DFT results

* Po3Se [Im-3m, no. 229]: PBEsol+SOC (remark: doubtful: it includes the strain energy of another functional's geometry) enthalpy of mixing ΔH_mix with respect to pure Pm-3m polonium and Pm-3m selenium 0.114 meV per atom
* PoSe [P4/mmm, no. 123]: r2SCAN (remark: doubtful: the cell and its end members may not have kept one structure) enthalpy of mixing ΔH_mix with respect to pure Pm-3m polonium and Pm-3m selenium -56.32 meV per atom